According to harmonic transition-state theory on optB88-vdW//rev-vdW-DF2, HCOOH* dissociating to COOH* + H* on Ir(111) at 2.5 Me-amd/nm² (1.61 nm² cell, Me-amd: N,N'-dimethylacetamidinate) (remark: the same calculation in rev-vdW-DF2 missed its lab check on clean surfaces' barriers) has a log10 of the forward rate constant in s⁻¹ (200 °C) of 4.0, a log10 of the forward rate constant in s⁻¹ (300 °C) of 5.3, a log10 of the forward rate constant in s⁻¹ (400 °C) of 6.2 and a log10 of the backward rate constant in s⁻¹ (300 °C, per site at unit coverages) of 1.9. At the harmonic transition-state theory on rev-vdW-DF2 level, the reaction Mo(CH2CHCH2)Cp(CO)2* → Mo(CH2CHCH2)Cp(CO)* + CO* on Mo(110) precovered with 4.6 O per nm² (supercell area of 1.75 nm²) (remark: this method missed its lab check on clean surfaces' barriers; may be too fast, as any rise to the separated fragments isn't counted) shows a log10 of the forward rate constant in s⁻¹ (200 °C) of 8.9, a log10 of the forward rate constant in s⁻¹ (300 °C) of 9.6 and a log10 of the forward rate constant in s⁻¹ (400 °C) of 10.1. According to harmonic transition-state theory on optB88-vdW//rev-vdW-DF2, the reaction Ni(CH2CHCH2)(Cp)* + H* → Ni(Cp)* + CH3CHCH2* on Al/Ni-terminated NiAl(110) precovered with 10.7 H per nm² (supercell area of 0.94 nm²) (remark: the same calculation in rev-vdW-DF2 missed its lab check on clean surfaces' barriers; the path may rise further; only an estimate, as no saddle converged; may be too fast, as any rise to the separated fragments isn't counted) has a log10 of the forward rate constant in s⁻¹ (200 °C, per site at unit coverages) of 9.3, a log10 of the forward rate constant in s⁻¹ (300 °C, per site at unit coverages) of 9.8 and a log10 of the forward rate constant in s⁻¹ (400 °C, per site at unit coverages) of 10.1. At the harmonic transition-state theory on r2SCAN+rVV10//rev-vdW-DF2 level, loss of CH3 from surface-bound AlMe2Cp, with both fragments left adsorbed, on Al/Ir-terminated IrAl(110) (remark: the same calculation in rev-vdW-DF2 missed its lab check on barriers; an adsorbate's ring lies on the surface, and has nearly left its metal; close to its periodic image, so may depend on the cell's size) shows a log10 of the forward rate constant in s⁻¹ (200 °C) of 10.7, a log10 of the forward rate constant in s⁻¹ (300 °C) of 11.1, a log10 of the forward rate constant in s⁻¹ (400 °C) of 11.4 and a log10 of the backward rate constant in s⁻¹ (300 °C, per site at unit coverages) of 7.7. According to harmonic transition-state theory on rev-vdW-DF2, the reaction H2O2* → OOH* + H* on Rh(111) precovered with 1.9 acac per nm² (1.57 nm² cell, acac: acetylacetonate) (remark: this method missed its lab check on clean surfaces' barriers; an adsorbed state may be short-lived; only an estimate, as no saddle converged; may be too fast, as any rise to the separated fragments isn't counted; a reactant or product has no intact minimum; further bonds break past the saddle) has a log10 of the forward rate constant in s⁻¹ (200 °C) of 9.2, a log10 of the forward rate constant in s⁻¹ (300 °C) of 9.9 and a log10 of the forward rate constant in s⁻¹ (400 °C) of 10.4. According to harmonic transition-state theory on rev-vdW-DF2, the reaction Cu(P(CH3)3)(Cp)* → Cu(cyclo[CCHCHCHCH])(P(CH3)3)* + H* on Al-terminated θ-CuAl2(001) precovered with 6.0 C2H5 per nm² (supercell area of 1.83 nm²) (remark: this method missed its lab check on clean surfaces' barriers; the surface itself rearranges; it may split as it lands; the barrier may be too high, as the path starts above the reactants' lowest state; the layer rearranges into a higher form than its reference, and a lower one may exist; the search may have missed a lower arrangement of the layer; may be too fast, as any rise to the separated fragments isn't counted) has a log10 of the forward rate constant in s⁻¹ (200 °C) of -18.2, a log10 of the forward rate constant in s⁻¹ (300 °C) of -12.9 and a log10 of the forward rate constant in s⁻¹ (400 °C) of -9.2. At the harmonic transition-state theory on r2SCAN+rVV10//rev-vdW-DF2 level, the reaction CoCp(CO)2* → CoCp(CO)* + CO* on Co/Si-terminated CoSi(100) precovered with 5.1 CH3 per nm² (supercell area of 1.56 nm²) (remark: the same calculation in rev-vdW-DF2 missed its lab check on clean surfaces' barriers; the slab's lower magnetic state isn't used; may be too fast, as any rise to the separated fragments isn't counted) shows a log10 of the forward rate constant in s⁻¹ (200 °C) of 3.0, a log10 of the forward rate constant in s⁻¹ (300 °C) of 4.8, a log10 of the forward rate constant in s⁻¹ (400 °C) of 6.1 and a log10 of the reaction probability per collision from the gas (300 °C, if the layer doesn't block it) of 0.0. According to harmonic transition-state theory on rev-vdW-DF2, CH3C(O)CHCCH2(ads) → CH2CCHC(CH2)O(ads) + H(ads) on RuAl(110) with mixed Al/Ru termination (remark: this method missed its lab check on barriers) has a log10 of the forward rate constant in s⁻¹ (200 °C) of 8.1, a log10 of the forward rate constant in s⁻¹ (300 °C) of 8.8, a log10 of the forward rate constant in s⁻¹ (400 °C) of 9.4, a log10 of the backward rate constant in s⁻¹ (300 °C, per site at unit coverages) of 7.6 and a log10 of the reaction probability per collision from the gas (300 °C) of 0.0. According to harmonic transition-state theory on optB88-vdW//rev-vdW-DF2, the reaction TaH(NH2)Cp2* → TaHCp2* + NH2* on N-terminated ε-TaN(10-11) (remark: the same calculation in rev-vdW-DF2 missed its lab check on barriers; an adsorbate's ring lies on the surface, and has nearly left its metal) has a log10 of the forward rate constant in s⁻¹ (200 °C) of 4.3, a log10 of the forward rate constant in s⁻¹ (300 °C) of 6.0, a log10 of the forward rate constant in s⁻¹ (400 °C) of 7.2 and a log10 of the backward rate constant in s⁻¹ (300 °C, per site at unit coverages) of -5.8. At the harmonic transition-state theory on rev-vdW-DF2 level, the reaction Rh(acac)2* + H* → Rh(acac)* + Hacac* on Al/Rh-terminated RhAl(110) (Hacac: acetylacetone (enol), acac: acetylacetonate) (remark: this method missed its lab check on barriers; the saddle is only one stage's, and another may be higher; a lower path, on which other bonds change too, may exist; the barrier may be far too high, as the path may not begin at the reactant's lowest pose; DFT didn't follow the whole path) shows a log10 of the forward rate constant in s⁻¹ (300 °C, per site at unit coverages) of -0.9, a log10 of the forward rate constant in s⁻¹ (400 °C, per site at unit coverages) of 1.3 and a log10 of the backward rate constant in s⁻¹ (300 °C, per site at unit coverages) of 1.3. At the harmonic transition-state theory on r2SCAN+rVV10//rev-vdW-DF2 level, the reaction Ru(cyclo[C(CHCH3)CHCHCHCH])(dmpd)* → Ru(dmpd)* + cyclo[C(CHCH3)CHCHCHCH]* on Ru(0001) (dmpd: 2,4-dimethylpentadienyl) (remark: the same calculation in rev-vdW-DF2 missed its lab check on barriers; an adsorbate's ring lies on the surface, and has nearly left its metal) shows a log10 of the forward rate constant in s⁻¹ (200 °C) of 5.4, a log10 of the forward rate constant in s⁻¹ (300 °C) of 6.8 and a log10 of the forward rate constant in s⁻¹ (400 °C) of 7.8. At the harmonic transition-state theory on rev-vdW-DF2 level, the reaction SiHCl3* → SiCl3* + H* on Si-terminated IrSi(011) (axes b < a < c) precovered with 3.8 PF3 per nm² (supercell area of 1.57 nm²) (remark: this method missed its lab check on clean surfaces' barriers; may be too fast, as any rise to the separated fragments isn't counted) shows a log10 of the forward rate constant in s⁻¹ (200 °C) of 8.0, a log10 of the forward rate constant in s⁻¹ (300 °C) of 8.6, a log10 of the forward rate constant in s⁻¹ (400 °C) of 9.0 and a log10 of the reaction probability per collision from the gas (300 °C, if the layer doesn't block it) of -4.8. At the harmonic transition-state theory on rev-vdW-DF2 level, the reaction Al(N(CH3)2)2(Me-amd)* → Al(N(CH3)2)(Me-amd)* + N(CH3)2* on Al-terminated Ni2Al3(10-11) (Me-amd: N,N'-dimethylacetamidinate) (remark: this method missed its lab check on barriers; the barrier may be far too high, as the path may not begin at the reactant's lowest pose) shows a log10 of the forward rate constant in s⁻¹ (200 °C) of 5.9, a log10 of the forward rate constant in s⁻¹ (300 °C) of 7.5, a log10 of the forward rate constant in s⁻¹ (400 °C) of 8.7, a log10 of the backward rate constant in s⁻¹ (300 °C, per site at unit coverages) of 3.2 and a log10 of the reaction probability per collision from the gas (300 °C) of 0.0. According to harmonic transition-state theory on r2SCAN+rVV10//rev-vdW-DF2, Hf(NH2)I4* → HfI4* + NH2* on Hf/N-terminated HfN(100) (remark: the same calculation in rev-vdW-DF2 missed its lab check on barriers) has a log10 of the forward rate constant in s⁻¹ (200 °C) of 1.1, a log10 of the forward rate constant in s⁻¹ (300 °C) of 3.2, a log10 of the forward rate constant in s⁻¹ (400 °C) of 4.6 and a log10 of the backward rate constant in s⁻¹ (300 °C, per site at unit coverages) of 2.4. According to harmonic transition-state theory on optB88-vdW//rev-vdW-DF2, the reaction Ti(CH3CH(CH3)O)4* → Ti(CH3CH(CH3)O)3(CH3C(CH3)O)* + H* on Si/Ti-terminated Ti5Si3(0001) (remark: the same calculation in rev-vdW-DF2 missed its lab check on barriers; the program warned about an electronic state) has a log10 of the forward rate constant in s⁻¹ (200 °C) of 8.0, a log10 of the forward rate constant in s⁻¹ (300 °C) of 8.9, a log10 of the forward rate constant in s⁻¹ (400 °C) of 9.5, a log10 of the backward rate constant in s⁻¹ (300 °C, per site at unit coverages) of 4.6 and a log10 of the reaction probability per collision from the gas (300 °C) of 0.0. At the harmonic transition-state theory on optB88-vdW//rev-vdW-DF2 level, the reaction SiH3CH3* → SiH2CH3* + H* on Mo/Si-terminated tetragonal MoSi2(110) (remark: the same calculation in rev-vdW-DF2 missed its lab check on barriers; an earlier saddle may be higher) shows a log10 of the forward rate constant in s⁻¹ (200 °C) of 12.7, a log10 of the forward rate constant in s⁻¹ (300 °C) of 12.7, a log10 of the forward rate constant in s⁻¹ (400 °C) of 12.8, a log10 of the backward rate constant in s⁻¹ (300 °C, per site at unit coverages) of 12.4 and a log10 of the reaction probability per collision from the gas (300 °C) of 0.0. At the harmonic transition-state theory on optB88-vdW//rev-vdW-DF2 level, H loss from SiH4* to give SiH3* and H* on the Si-terminated (111) facet of CoSi2 already carrying 9.9 Cl adatoms per nm² (supercell area of 1.12 nm²) (remark: the same calculation in rev-vdW-DF2 missed its lab check on clean surfaces' barriers; the surface itself rearranges; the layer has a lower arrangement that the search missed; the layer rearranges into a higher form than its reference, and a lower one may exist; may include a further rebuilding of the surface) shows a log10 of the forward rate constant in s⁻¹ (200 °C) of -1.9, a log10 of the forward rate constant in s⁻¹ (300 °C) of 0.2 and a log10 of the forward rate constant in s⁻¹ (400 °C) of 1.7. According to harmonic transition-state theory on r2SCAN+rVV10//rev-vdW-DF2, H loss from CH2CH* to give C2H2* and H* on the Si-terminated (210) facet of HfSi (axis convention b < c < a) (remark: the same calculation in rev-vdW-DF2 missed its lab check on barriers) has a log10 of the forward rate constant in s⁻¹ (200 °C) of 3.1, a log10 of the forward rate constant in s⁻¹ (300 °C) of 4.8, a log10 of the forward rate constant in s⁻¹ (400 °C) of 6.1 and a log10 of the backward rate constant in s⁻¹ (300 °C, per site at unit coverages) of 6.5. At the harmonic transition-state theory on optB88-vdW//rev-vdW-DF2 level, the reaction Si2H6* → 2 SiH3* on Si-terminated NiSi2(111) precovered with 5.2 CH2CHCH2 per nm² (supercell area of 1.15 nm²) (remark: the same calculation in rev-vdW-DF2 missed its lab check on clean surfaces' barriers; the surface itself rearranges; the layer rearranges into a lower form than its reference; the layer has a lower arrangement that the search missed; counts from the reactant's rearranged layer; the search may have missed a lower arrangement of the layer; no saddle, and the path may rise further) shows a log10 of the forward rate constant in s⁻¹ (200 °C) of -15.7, a log10 of the forward rate constant in s⁻¹ (300 °C) of -10.4 and a log10 of the forward rate constant in s⁻¹ (400 °C) of -6.6. According to harmonic transition-state theory on RPBE//rev-vdW-DF2, the reaction Zr(CH2)(CH3)Cp2* → Zr(CH3)Cp2* + CH2* on Al-terminated D023-ZrAl3(110) (remark: the barrier may be too low, as DFT didn't follow the whole path) has a log10 of the forward rate constant in s⁻¹ (200 °C) of 4.8, a log10 of the forward rate constant in s⁻¹ (300 °C) of 6.3, a log10 of the forward rate constant in s⁻¹ (400 °C) of 7.3 and a log10 of the backward rate constant in s⁻¹ (300 °C, per site at unit coverages) of 5.5. According to harmonic transition-state theory on r2SCAN+rVV10//rev-vdW-DF2, the decomposition of surface-bound MoBr4 to surface-bound MoBr3 and Br on Si-terminated Mo3Si(110) bearing an Br precoverage of 7.4 per nm² (supercell area of 1.35 nm²) (remark: the same calculation in rev-vdW-DF2 missed its lab check on clean surfaces' barriers; may be too fast, as any rise to the separated fragments isn't counted) has a log10 of the forward rate constant in s⁻¹ (200 °C) of -16.1, a log10 of the forward rate constant in s⁻¹ (300 °C) of -11.6, a log10 of the forward rate constant in s⁻¹ (400 °C) of -8.4 and a log10 of the reaction probability per collision from the gas (300 °C, if the layer doesn't block it) of -24.8. At the harmonic transition-state theory on r2SCAN+rVV10//rev-vdW-DF2 level, the surface reaction Co(CH2CCH2)(CO)_ads → Co(CO)_ads + CH2CCH2_ads over Co(0001) (remark: the same calculation in rev-vdW-DF2 missed its lab check on barriers; the saddle has no imaginary mode on a rigid slab; its magnetic state may differ from rev-vdW-DF2's) shows a log10 of the forward rate constant in s⁻¹ (200 °C) of 7.0, a log10 of the forward rate constant in s⁻¹ (300 °C) of 8.3 and a log10 of the forward rate constant in s⁻¹ (400 °C) of 9.2. According to harmonic transition-state theory on r2SCAN+rVV10//rev-vdW-DF2, the reaction Si2H6* + Br* → SiH3SiH2* + HBr* on Sc/Si-terminated ScSi(010) (axes c < a < b) (remark: the same calculation in rev-vdW-DF2 missed its lab check on barriers; no saddle, and the path may rise further) has a log10 of the forward rate constant in s⁻¹ (200 °C, per site at unit coverages) of -19.7, a log10 of the forward rate constant in s⁻¹ (300 °C, per site at unit coverages) of -13.6, a log10 of the forward rate constant in s⁻¹ (400 °C, per site at unit coverages) of -9.4 and a log10 of the backward rate constant in s⁻¹ (300 °C, per site at unit coverages) of 7.1. At the harmonic transition-state theory on rev-vdW-DF2 level, the HI(a) → H(a) + I(a) dissociation step on the Si-terminated Mo5Si3(110) facet (remark: this method missed its lab check on barriers) shows a log10 of the forward rate constant in s⁻¹ (200 °C) of 12.4, a log10 of the forward rate constant in s⁻¹ (300 °C) of 12.5, a log10 of the forward rate constant in s⁻¹ (400 °C) of 12.5, a log10 of the backward rate constant in s⁻¹ (300 °C, per site at unit coverages) of -4.5 and a log10 of the reaction probability per collision from the gas (300 °C) of 0.0. At the harmonic transition-state theory on rev-vdW-DF2 level, the reaction NiCp(NO)* → Ni(NO)* + (Cp)* on Ni-terminated δ-Ni2Si(100) (axes b < a < c) precovered with 2.9 N(CH3)2 per nm² (1.05 nm² cell) (remark: this method missed its lab check on clean surfaces' barriers; the layer rearranges into a higher form than its reference, and a lower one may exist; an adsorbate's ring lies on the surface, and has nearly left its metal; the barrier may be too high, as the path starts above the reactants' lowest state; a lower path, on which other bonds change too, may exist; may be too fast, as any rise to the separated fragments isn't counted) shows a log10 of the forward rate constant in s⁻¹ (200 °C) of -1.5, a log10 of the forward rate constant in s⁻¹ (300 °C) of 1.2 and a log10 of the forward rate constant in s⁻¹ (400 °C) of 3.0. At the harmonic transition-state theory on RPBE//rev-vdW-DF2 level, the reaction SiH3N(CH3)2* → N(CH3)2* + SiH3* on Si-terminated TaSi2(10-12) precovered with 15.7 F per nm² (1.53 nm² cell) (remark: the surface itself rearranges; the layer rearranges into a lower form than its reference; it may split as it lands; the layer has a lower arrangement that the search missed; the barrier may be too high, as the path starts above the reactants' lowest state; counts from the reactant's rearranged layer; the top may be too high, as its layer is in a higher form than the reactant's; the search may have missed a lower arrangement of the layer; may include a further rebuilding of the surface; only an estimate, as no saddle converged; may be too fast, as any rise to the separated fragments isn't counted) shows a log10 of the forward rate constant in s⁻¹ (200 °C) of -19.5, a log10 of the forward rate constant in s⁻¹ (300 °C) of -14.1 and a log10 of the forward rate constant in s⁻¹ (400 °C) of -10.3. At the harmonic transition-state theory on r2SCAN+rVV10//rev-vdW-DF2 level, the reaction Al(CH3CH(CH2)CH3)I* → Al(CH3CH(CH2)CH3)* + I* on Al/Cu-terminated η2-CuAl(001) (axes b < c < a) (remark: the same calculation in rev-vdW-DF2 missed its lab check on barriers) shows a log10 of the forward rate constant in s⁻¹ (200 °C) of 10.2, a log10 of the forward rate constant in s⁻¹ (300 °C) of 10.5, a log10 of the forward rate constant in s⁻¹ (400 °C) of 10.8 and a log10 of the backward rate constant in s⁻¹ (300 °C, per site at unit coverages) of 10.9. According to harmonic transition-state theory on rev-vdW-DF2, Cl loss from AlCl3* to give AlCl2* and Cl* on the Al-terminated (110) facet of Al3Ta already carrying 7.2 Br adatoms per nm² (supercell area of 1.4 nm²) (remark: this method missed its lab check on clean surfaces' barriers; the surface itself rearranges; the layer has a lower arrangement that the search missed; may include a further rebuilding of the surface; may be too fast, as any rise to the separated fragments isn't counted) has a log10 of the forward rate constant in s⁻¹ (200 °C) of 3.4, a log10 of the forward rate constant in s⁻¹ (300 °C) of 4.9 and a log10 of the forward rate constant in s⁻¹ (400 °C) of 5.9. At the harmonic transition-state theory on rev-vdW-DF2 level, the reaction SiBr* + H* → HBr* + Si* on Si-terminated ZrSi2(021) (axes c < a < b) (remark: this method missed its lab check on barriers; only an estimate, as no saddle converged) shows a log10 of the forward rate constant in s⁻¹ (200 °C, per site at unit coverages) of -4.9, a log10 of the forward rate constant in s⁻¹ (300 °C, per site at unit coverages) of -1.8, a log10 of the forward rate constant in s⁻¹ (400 °C, per site at unit coverages) of 0.4 and a log10 of the backward rate constant in s⁻¹ (300 °C, per site at unit coverages) of 11.2.